First-principles data

H2PO4⁻-mediated Si–N bond scission in the SiCN model cluster Si(CH2SiH3)(OH)2-NHSiH3 in water (explicit solvation by 3 further H2O, 1 mol dm⁻³ etchant, by an associative mechanism) was studied in ωB97M-V/SMD//B3LYP-D4 (remark: this method missed its lab check), where its G(reactant complex) − G(separated reactants) at 25 °C equals 14.1 kJ/mol, its activation free energy from the separated reactants to the first transition state (Si–O bond formation) at 25 °C equals 63.4 kJ/mol, its ΔGIM relative to the sum of the isolated reactants (adduct intermediate, T = 25 °C) equals 8.0 kJ/mol and its Gibbs energy ΔG of the post-reactive complex relative to the reactants at infinite separation (25 °C) equals -30.9 kJ/mol.
Interstitial Zn in BN (F-43m) was studied in r²SCAN with HSE06 band edges (remark: a lower state may be missing; the guest may have taken a host atom's site; not converged with the cell's size; the host's gap may be too narrow), where its transition level (0/2+) above Ev equals 2.71 eV, its transition level (0/2+) below Ec equals 3.08 eV, its transition level (2-/0) above Ev equals 5.16 eV and its transition level (2-/0) below Ec equals 0.63 eV.
A C atom (in C11H10Co2O5; bonded to O and Co) of the adsorbed product of the step CCTBA → CO* + C11H10Co2O5* (CCTBA dissociates at its Co-C bond) on bare (111)-oriented copper surface (at a coverage of 1.14/nm²) was studied in RPBE ΔSCF on r²SCAN+rVV10 geometries (remark: its lab check passed, but had no case like this; the product may have lower forms), where its binding energy of the C 1s photoemission line (zero at the Fermi level, calibrated using one measured line) equals 286.36 eV.
the reaction Co(tmeda)Cl2* → Co(tmeda)Cl* + Cl* on Si-terminated CoSi2(111) precovered with 5.4 CH3 per nm² (1.49 nm² cell, tmeda: tetramethylethylenediamine) was studied in harmonic transition-state theory on r²SCAN+rVV10//rev-vdW-DF2 (remark: the same calculation in rev-vdW-DF2 missed its lab check on clean surfaces' barriers; the surface itself rearranges; the barrier may be too low, as DFT didn't follow the whole path; may be too fast, as any rise to the separated fragments isn't counted), where its log10 kf(200 °C) in s⁻¹ equals 11.7, its log10 kf(300 °C) in s⁻¹ equals 11.9 and its log10 kf(400 °C) in s⁻¹ equals 11.9.
The ligand transfer O* + BBr3 → O-BBr2* + Br*, which hands Br to a top Zr atom (originally bonded to 6 O) on clean m-ZrO2(-111) (1.33 nm² supercell) was studied in ωB97M-V//r²SCAN+rVV10 (remark: not checked against measurements; the ligand ends on another atom), where its reaction energy relative to the separated reactants equals -3.53 eV.
The complex formed by a Fe substitutional on Ga and a vacant Ga site in wurtzite gallium mononitride (P63mc, no. 186) (total magnetic moment 5 μB for q = -1 and 6 μB for q = -2) was studied in HISS (remark: may be a broken-symmetry spin state; the spin is unsure; the carrier's state changes on the way, so the curve is extrapolated; such barriers missed their lab check, and real ones can be far lower), where its Marcus-theory energy barrier to electron capture, initial charge -1 equals 0.75 eV.
gaseous AlOBr (name: bromooxoaluminium) was studied in binary-encounter-Bethe (BEB) theory on G0W0 levels//ωB97X-D3(BJ) (remark: not checked against measurements), where its total electron impact ionisation cross-section at 12 eV equals 0.380 Å², its total electron impact ionisation cross-section at 15 eV equals 1.61 Å², its total electron impact ionisation cross-section at 20 eV equals 3.81 Å², its total electron impact ionisation cross-section at 30 eV equals 6.46 Å², its total electron impact ionisation cross-section at 50 eV equals 8.44 Å² and its total electron impact ionisation cross-section at 70 eV equals 8.73 Å².
Within HSE06 + one-dimensional multiphonon theory, an Au substitutional on Ti in rutile titanium(IV) oxide (total magnetic moment 0 μB for q = +1 and 1 μB for q = 0) (remark: one charge is never the lowest (negative U); depends on the cell's size; a lower state was found; from an extrapolated curve; other routes probably dominate; such values missed their lab check badly, and real capture can be far faster) is found to have a direct multiphonon electron capture cross-section at 300 K, charge state +1 of 1.3e-15 cm², a direct multiphonon electron capture cross-section at 150 K, charge state +1 of 1.3e-15 cm², a direct multiphonon electron capture cross-section at 450 K, charge state +1 of 1.4e-15 cm², a nonradiative electron capture coefficient at 300 K, direct multiphonon emission, for a center initially in charge state +1 of 1.6e-08 cm³/s and an activation energy of the electron capture cross-section near 300 K, charge state +1 of 0.00 eV.
the decomposition of H2O* into OH* and H* over Ir(211) with MeCp preadsorbed at 1.6 × 10¹⁴ cm⁻² (supercell area of 1.82 nm²) was studied in r²SCAN+rVV10//rev-vdW-DF2 (remark: the same calculation in rev-vdW-DF2 missed its lab check on clean surfaces' barriers; any barrier to entering the layer is left out), where its apparent activation energy relative to the gas-phase reactant equals -0.19 eV.
Within HISS, the As_Ga defect near the Al2O3/In0.5Ga0.5As(001) interface with cation termination (0.6 Å into In0.5Ga0.5As from interface 1 (cation-terminated top (001) face of In0.5Ga0.5As, in contact with Al2O3)) (remark: one site in one model; a metastable level in HSE06; the same calculation in HSE06 missed its lab check) is found to have an ε(+2/+1) − E_VBM, In0.5Ga0.5As of 0.72 eV and an ε(+1/0) − E_VBM, In0.5Ga0.5As of 0.45 eV.
Within HISS, the complex formed by a C substitutional on O and a Sn substitutional on Hf in m-hafnium dioxide (oxygen site having 3 hafnium neighbours, mean distance 2.08 Å, excess of spin-up over spin-down worth 1 μB at charge +1 and 2 μB at charge 0) (remark: one charge is never the lowest (negative U); the spin is unsure) is found to have a configuration-coordinate difference ΔQ between the q = +1 and q = 0 equilibrium geometries of 6.32 amu^½ Å and a maximum atomic displacement between charge states +1 and 0 of 0.90 Å.
gaseous TaO(NH2)2 (name: diamidooxotantalum) was studied in G0W0@ωB97X-D3(BJ)//ωB97X-D3(BJ) (remark: not checked against measurements), where its binding energy of occupied level 1, counted from the highest, with levels of like energy grouped equals 7.5 eV, its binding energy of occupied level 2, counted from the highest, with levels of like energy grouped equals 10.2 eV, its binding energy of occupied level 3, counted from the highest, with levels of like energy grouped equals 10.8 eV, its binding energy of occupied level 4, counted from the highest, with levels of like energy grouped equals 11.0 eV, its binding energy of occupied level 5, counted from the highest, with levels of like energy grouped equals 11.5 eV and its binding energy of occupied level 6, counted from the highest, with levels of like energy grouped equals 11.5 eV.
Ga on Hf's site next to W on Hf's site in HfZrO4 (Pc) (polar orthorhombic phase, Hf and Zr in alternate (001) planes, charge 0, spin 1/2, about C1 symmetry, nucleus: Ga with 6 O at 1.93 to 2.25 Å, part of the defect, 3.71 Å from the atom with the most spin) was studied in DFT-HSE06 (remark: the isotropic part lacks core polarization), where its Fermi contact term for ⁶⁹Ga equals -0.76 MHz and its axial hyperfine coupling constant b of ⁶⁹Ga (with A∥ = a + 2b) equals 0.32 MHz.
The complex formed by a B substitutional on Al and a Sc substitutional on Al in 2H-aluminium nitride (Cs-symmetric defect, net charge +1) was studied in DFT-r2SCAN, where its ⟨d(B–N)⟩ over 3 N neighbors of the defect B equals 1.515 Å and its net spin magnetic moment equals 1 Bohr magnetons.
Within r²SCAN with semicore states, a Ga atom (bonded to 5 O at 1.91 to 2.00 Å) in non-crystalline In-Ga oxide of metal composition In:Ga = 1:2 (pristine structure from quench run 6) (remark: such values missed their lab check; a learned potential made the glass) is found to have a NQCC C_Q for Ga-71 of -17.7 MHz.
the reaction Al(CH3CH(CH2)CH3)2* + RuCl4* → Al(CH3CH(CH2)CH3)2Cl* + RuCl3* on Al/Ru-terminated RuAl(110) was studied in RPBE//rev-vdW-DF2 (remark: this method puts whole depositions too far uphill), where its reaction energy with each species adsorbed separately equals 0.38 eV.
The etch step (*N)2(*NH)GeF + HF(g) + H2O(g) → (*N)2GeF2···*NH2 + H2O(g) (HF adding across the Ge-N back bond (to *NH), with H2O as the proton's relay; Ge in place of the reacting Si atom) on β-Si3N4(0001) surface with 6.0 NH2 groups and 6.0 NH groups per nm² (cell area 1.50 nm²) was studied in transition-state theory on rev-vdW-DF2//r²SCAN+rVV10 (remark: r2SCAN+rVV10 missed its lab check on barriers; a proton is already shared or passed in the adsorbed state), where its log10 of the rate constant in s⁻¹ for passage from the adsorbed state through the TS at 25 °C equals -5.4, its log10 of the rate constant in s⁻¹ for passage from the adsorbed state through the TS at 250 °C equals 2.0 and its log10 of the rate constant in s⁻¹ for passage from the adsorbed state through the TS at 600 °C equals 5.9.
Within r²SCAN+rVV10, a C atom (in C4H10AlO; bonded to 3 H and C; 1.4 Å above the adsorbate-free surface's top heavy atom) of the adsorbed product of the step O-H* + AlMe2(OiPr) → O-AlMe(OiPr)* + CH4 on chlorinated α-Al2O3(0001) surface with 5.1 nm⁻² terminal Cl and 5.1 nm⁻² bridging OH (at a coverage of 0.73/nm²) (remark: the product may have lower forms) is found to have a bond length d(C-H) of 1.09 Å and a bond distance R(C–C) of 1.51 Å.
Within LAK on r²SCAN geometries, an In atom (bonded to 6 O at 2.09 to 2.48 Å) in amorphous 2:3:1 indium-gallium-zinc oxide (pristine structure from quench run 7) (remark: such values missed their lab check, which had only other elements; a learned potential made the glass) is found to have a C_Q (e²qQ/h) of ¹¹⁵In of 120 MHz.
a shorted parallel-plate capacitor made of (0001)-oriented WZ Ga0.67Sc0.33N and (111)-oriented, carbon-terminated TiC electrodes (thickness: 8 cation planes, alloy ordering: zigzag chains of the minority cation, electrodes: B1 TiC strained to the film, domain state: single) was studied in r²SCAN+rVV10 (remark: not checked against measurements), where its lower principal epitaxial strain of the electrode on the film (tensile positive) equals -6.3 % and its principal strain ε_max of the electrode constrained to the film lattice (negative if compressive) equals -6.3 %.
The etch step Cl2(g) → Cl (on a further Si) + Cl (on its neighbour Si), with the surface's Si-Si and Si-Si parted, and Si-H formed (the first reaction of Cl2 near the Si-Si back bond of (*Si)3SiH) on mono-H-terminated Si(111), one H per top-layer Si (1.15 nm² supercell) was studied in r²SCAN+rVV10, where its ZPE(TS) − ZPE(adsorbed state) equals -0.01 eV, its ΔZPE‡ (separated reactants → TS) equals 0.01 eV, its zero-point energy contribution to the adsorption energy prior to reaction equals 0.02 eV and its zero-point contribution to the reaction energy, referenced to the separated reactants and taken to the product equals 0.03 eV.
the gas-phase oxidative-addition pathway from PtCl2(CO) + HF to PtHCl2F(CO) was studied in PBE0-D3(BJ)//ωB97X-D3(BJ) (remark: the same calculation in ωB97M-V missed its lab check on transition metals' reaction enthalpies; a species has a lower, rearranged form), where its enthalpy change from reactants to products at 298 K equals 61.9 kJ/mol.
Within one-shot HSE06 on r²SCAN+rVV10 orbitals and geometries, a free-standing (010) film of 6 cation layers cut from polar orthorhombic (Pca21) ZrO2 (polar axis c, 2×1 cell, bare, doped with 1 La for Zr and 1 interstitial H per 54 Å² cell, dopants in the outermost cation layer) (remark: not checked against measurements; the k-mesh can miss a band edge) is found to have a depth of the valence band maximum below the vacuum level of the face near the dopants of 7.08 eV, an ionization energy I of the face farther from the dopants of 8.77 eV, a dopant-side electron affinity of 1.88 eV, a surface electron affinity on the side of the slab furthest from the dopant atoms of 3.56 eV and a calculated energy gap (counting any surface states) of 5.2 eV.
The reaction Si-H + H2 → Si-H + H2 of one molecule with one Si-H bond in amorphous Si46N32C26H28 (SiCN:H, [H] = 21 at.%) (one representative 1.46 Å bond, attacked Si coordinated by 1 H and 3 N, leaving H by 1 Si) was studied in transition-state theory on r²SCAN+rVV10 (remark: not checked against measurements; the glass is a bond-switching model; other bonds change too; no tunnelling or back reaction), where its log10 of the pre-exponential factor in s⁻¹ at 25 °C, including the zero-point contribution equals 12.3, its log10 of the pre-exponential factor in s⁻¹ at 400 °C, including the zero-point contribution equals 12.0 and its log10 of the pre-exponential factor in s⁻¹ at 900 °C, including the zero-point contribution equals 11.8.
Within HSE06 on r²SCAN geometries, a Zn atom (bonded to 4 O; 3.40 Å from the defect) at interstitial H (charge -1; as H on metal; nearest metals Ga at 1.6 Å, Ga at 1.9 Å, Zn at 3.1 Å, In at 3.1 Å and Ga at 3.4 Å) in amorphous 2:1:2 indium-gallium-zinc oxide (remark: such values missed their lab check; a learned potential made the glass; usually not the lowest form at this charge; includes a lasting rearrangement of the glass) is found to have a C_Q(⁶⁷Zn) of 34.8 MHz.
Within r²SCAN ΔSCF on r²SCAN+rVV10 geometries, an S atom (bonded to H and C, and to 2 Co of the surface) of intact adsorbed PhSH on bare (0001)-oriented cobalt surface (at a coverage of 1.19/nm²) (remark: not checked against measurements; at best metastable, as a reacted form is lower) is found to have a core-level S 2p3/2 binding-energy shift (relative to S bonded to H and C in gaseous PhSH, after adding the adsorbate-free surface's work function) of -0.40 eV, an initial-state part of the S 2p3/2 shift (relative to S bonded to H and C in gaseous PhSH, after adding the adsorbate-free surface's work function) of 2.66 eV and a final-state (screening) part of the S 2p3/2 shift (relative to S bonded to H and C in gaseous PhSH, after adding the adsorbate-free surface's work function) of -3.06 eV.
dissociation of adsorbed (CH3)2NNH2 into adsorbed N(CH3)2 and NH2 on Mo(110) with 2.3 ethylcyclopentadienyl (EtCp) per nm² already adsorbed (supercell area of 1.75 nm²) was studied in optB88-vdW//rev-vdW-DF2 (remark: the same calculation in rev-vdW-DF2 missed its lab check on clean surfaces' barriers; the clean surface's cell may differ in width), where its ΔΔE_TS (covered − clean, each vs. gas phase) equals 0.90 eV.
The etch step (*O)3Si(CH3) + OH(g) → (*O)3Si(CH2•) + H2O(g) (OH• taking H) on α-cristobalite SiO2(101) with 4.9 single silanols per nm² (1.63 nm² cell) was studied in transition-state theory on HSE06-D3(BJ)//r²SCAN+rVV10 with a ωB97M-V cluster correction (remark: r2SCAN+rVV10 missed its lab check on barriers; a barrierless path may exist; semilocal DFT tends to lower or remove radicals' barriers), where its log₁₀[r(1 Torr, 600 °C)/s⁻¹] for reaction from the gas phase (r per free site) equals 4.3, its log10 of the rate constant in s⁻¹ for passage from the adsorbed state through the TS at 25 °C equals 10.7, its log10 of the rate constant in s⁻¹ for passage from the adsorbed state through the TS at 250 °C equals 11.3 and its log10 of the rate constant in s⁻¹ for passage from the adsorbed state through the TS at 600 °C equals 11.6.
(Zn, Hf) co-doped layered hexagonal GaN with 8.33% Zn and 8.33% Hf on the cation sites, layers held flat (εxx = εyy = -2% referred to the wurtzite phase's (0001) plane, one SQS realization, Ga40Zn4Hf4N48) was studied in DFT-PBEsol (remark: not checked against measurements), where its total energy difference with respect to the wurtzite-phase film equals 528.9 meV per formula unit.
A Mn substitutional on Si in sinoite (disilicon dinitride oxide) (charge +1, spin 1, about C1 symmetry, nucleus: N with 1 Mn at 1.76 Å and 2 Si at 1.76 Å, 1.76 Å from the atom with the most spin, the higher in isotropic coupling's size of 2 such) was studied in r²SCAN on HSE06 geometries (remark: in a test radical the isotropic part was over 25% off the all-electron value), where its ¹⁴N Fermi contact hyperfine constant equals -1.26 MHz and its ¹⁴N anisotropic hyperfine constant b (A∥ = a + 2b) equals -1.68 MHz.
Se-site-doped 2H-MoSe2 (P63/mmc) with an atomic ratio S/(Se + S) of 2.08% (6.7×10²⁰ cm⁻³) (neutral dopants periodically arranged in the layered bulk, cell fixed to the undoped r2SCAN+rVV10 one, spin-orbit interaction omitted) was studied in LAK on r²SCAN+rVV10 geometries (remark: not checked against measurements), where its EC at 0.25 of K→H minus E_CBM (undoped host) equals 0.172 eV, its change on doping in the energy of the conduction valley at 0.25 of the way from K to H relative to the band edge equals -0.016 eV, its depth of the valence valley at K below the valence band edge in the undoped host equals 0.315 eV and its doping-induced change in the K valence valley depth beneath the valence band top equals 0.013 eV.
Si3H8* → SiH3SiH2* + SiH3* on PF3-precovered (2.6 nm⁻²) Ni/Si-terminated NiSi(111) (supercell area of 1.16 nm²) was studied in harmonic transition-state theory on rev-vdW-DF2 (remark: this method missed its lab check on clean surfaces' barriers; an adsorbed state may be short-lived; the layer rearranges into a higher form than its reference, and a lower one may exist; a lower path, on which other bonds change too, may exist), where its log10 kf(200 °C) in s⁻¹ equals 1.2, its log10 kf(300 °C) in s⁻¹ equals 3.0 and its log10 kf(400 °C) in s⁻¹ equals 4.2.